crystal & space group & case & theory & remark & result \\
\hline
CsCl-type CoGa & - & +2.25% shear strain between [001] and [110] & optB88-vdW & - & average DOS within approximately ±0.2 eV of the Fermi level 0.779 states/eV per atom; ⟨v$_{F}$⟩ 2.493 10⁵ m/s; strain energy E$_{s}$ 1.867 meV/atom; tangential stress 2.179 GPa \\
Ag2Pd2SnSb & P4mm & - & r²SCAN+rVV10 & - & average DOS within approximately ±0.2 eV of the Fermi level 0.336 states/eV per atom \\
TaTiSiC$_{3}$ & P3m1, trigonal & - & HISS & - & average DOS within approximately ±0.2 eV of the Fermi level 0.238 states/eV per atom \\
NiSn & P63/mmc & +1.5% uniaxial strain along [0001], other dimensions held & DFT-LDA & - & average DOS within approximately ±0.2 eV of the Fermi level 0.515 states/eV per atom; ⟨v$_{F}$⟩ 7.065 10⁵ m/s; strain energy E$_{s}$ 2.301 meV/atom; uniaxial tensile stress (negative in compression) 3.096 GPa \\
Ti-V-Ni compound TiVNi & I4mm, tetragonal & on the lattice of TiNbNi & vdW-DF3-opt2 & - & average DOS within approximately ±0.2 eV of the Fermi level 1.052 states/eV per atom; ⟨v$_{F}$⟩ 2.221 10⁵ m/s \\
Mg-In compound MgIn$_{3}$ & I4/mmm, tetragonal & on the lattice of TiIn3 & AM05 & - & average DOS within approximately ±0.2 eV of the Fermi level 0.368 states/eV per atom; ⟨v$_{F}$⟩ 13.70 10⁵ m/s \\
MgY3C & Pm-3m & - & r2SCAN meta-GGA & doubtful: the average over energy may be far from the value at the Fermi level itself, and can even change the other way & average DOS within approximately ±0.2 eV of the Fermi level 1.234 states/eV per atom \\
NbMo & Imma & - & DFT-LDA & - & average DOS within approximately ±0.2 eV of the Fermi level 0.610 states/eV per atom; ⟨v$_{F}$⟩ 6.637 10⁵ m/s \\
SrRh$_{2}$B$_{2}$N & I4/mmm, tetragonal & - & DFT (PBEsol) & - & average DOS within approximately ±0.2 eV of the Fermi level 0.261 states/eV per atom; G$_{H}$ 75.78 GPa; isotropic Young's modulus in the Voigt–Reuss–Hill (VRH) scheme 200.8 GPa; elastic stiffness constant C$_{11}$ 247.6 GPa; elastic stiffness constant C$_{12}$ 184.4 GPa; elastic stiffness constant C$_{13}$ 130.6 GPa \\
Pd-Pt compound Pd$_{5}$Pt & Cmmm, orthorhombic & - & DFT (PBEsol) & - & average DOS within approximately ±0.2 eV of the Fermi level 2.019 states/eV per atom; G$_{H}$ 58.61 GPa; isotropic Young's modulus in the Voigt–Reuss–Hill (VRH) scheme 161.4 GPa; Voigt-Reuss-Hill Poisson ratio ν$_{VRH}$ 0.377; longitudinal wave velocity of the polycrystalline aggregate 4.643 km/s; v$_{t}$ (polycrystal) 2.062 km/s \\
Mg-Y-Cd compound MgY$_{2}$Cd & P4mm, tetragonal & - & vdW-DF & - & average DOS within approximately ±0.2 eV of the Fermi level 1.141 states/eV per atom; ⟨v$_{F}$⟩ 3.323 10⁵ m/s \\
Y-In-Ga compound YInGa & P3m1, trigonal & - & HSE06 hybrid DFT & doubtful: it relaxed to a cell whose proportions differ from the given one's by over 8% & average DOS within approximately ±0.2 eV of the Fermi level 0.313 states/eV per atom; ⟨v$_{F}$⟩ 8.012 10⁵ m/s; G$_{H}$ 32.28 GPa; isotropic Young's modulus in the Voigt–Reuss–Hill (VRH) scheme 80.99 GPa; elastic stiffness constant C$_{11}$ 141.3 GPa; elastic stiffness constant C$_{12}$ 32.90 GPa \\
Cu-Au-Sn compound CuAuSn & I4/mmm, tetragonal & +1.5% uniaxial strain along [110] & r2SCAN meta-GGA & - & average DOS within approximately ±0.2 eV of the Fermi level 0.285 states/eV per atom; strain energy E$_{s}$ 0.849 meV/atom; uniaxial tensile stress (negative in compression) 0.931 GPa \\
Ag-Au compound Ag$_{2}$Au & I4/mmm, tetragonal & +2% biaxial strain in the (001) plane & HSE06 hybrid DFT & - & average DOS within approximately ±0.2 eV of the Fermi level 0.223 states/eV per atom; ⟨v$_{F}$⟩ 13.04 10⁵ m/s; strain energy E$_{s}$ 4.875 meV/atom; average in-plane normal stress (+ tensile, − compressive) 2.082 GPa \\
ZrAl3-type Pd$_{3}$In & - & +2% uniaxial strain along [001] & HSE06 hybrid DFT & - & average DOS within approximately ±0.2 eV of the Fermi level 0.150 states/eV per atom; strain energy E$_{s}$ 1.571 meV/atom; uniaxial tensile stress (negative in compression) 1.510 GPa \\
Hf-Ti-Ir compound Hf$_{3}$TiIr$_{4}$ & Imm2, orthorhombic & -1.5% biaxial strain in the (100) plane & optB88-vdW & - & average DOS within approximately ±0.2 eV of the Fermi level 0.713 states/eV per atom \\
ZrPt6Al & P4/mmm & - & DFT (PBEsol) & - & average DOS within approximately ±0.2 eV of the Fermi level 0.500 states/eV per atom; G$_{H}$ 100.2 GPa; isotropic Young's modulus in the Voigt–Reuss–Hill (VRH) scheme 265.1 GPa; elastic stiffness constant C$_{11}$ 345.2 GPa; elastic stiffness constant C$_{12}$ 199.7 GPa; elastic stiffness constant C$_{13}$ 202.0 GPa \\
Ti-Ta compound TiTa$_{4}$ & R$\bar{3}$m, rhombohedral & - & r2SCAN meta-GGA & - & average DOS within approximately ±0.2 eV of the Fermi level 1.454 states/eV per atom; Drude plasma energy ħω_p averaged over directions 6.186 eV; ω$_{p}$ (basal plane) 6.234 eV; free-carrier plasma energy in the c direction 6.091 eV; ρ × λ (directional average) 6.065 10⁻¹⁶ Ω m²; bulk resistivity × MFP, basal plane 5.935 10⁻¹⁶ Ω m² \\
Au-Zn compound Au$_{7}$Zn & Fm$\bar{3}$m, cubic & - & DFT-LDA & - & average DOS within approximately ±0.2 eV of the Fermi level 0.324 states/eV per atom \\
Ta2VC2Si & I4mm & - & rev-vdW-DF2 & - & average DOS within approximately ±0.2 eV of the Fermi level 0.378 states/eV per atom \\
Y-Zn-Al compound Y$_{4}$ZnAl$_{3}$ & P4/mmm, tetragonal & - & mBEEF & - & average DOS within approximately ±0.2 eV of the Fermi level 0.417 states/eV per atom \\
In2Al2NAs3 & Amm2 & - & HSE06 hybrid DFT & - & average DOS within approximately ±0.2 eV of the Fermi level 0.057 states/eV per atom \\
Zr$_{3}$CN$_{2}$ & Cm, monoclinic & on the lattice of Nb3CN2 & DFT (PBEsol) & - & average DOS within approximately ±0.2 eV of the Fermi level 0.483 states/eV per atom; Drude plasma energy ħω_p averaged over directions 4.006 eV; ρ × λ (directional average) 12.21 10⁻¹⁶ Ω m² \\
Dy-Ti-Co compound DyTi$_{2}$Co$_{2}$ & I4/mmm, tetragonal & +1.5% uniaxial strain along [100] & r2SCAN meta-GGA & - & average DOS within approximately ±0.2 eV of the Fermi level 1.071 states/eV per atom; spin polarisation near the Fermi level -39.85 %; largest atomic spin magnetic moment 4.783 μ_B; uniaxial tensile stress (negative in compression) 2.175 GPa \\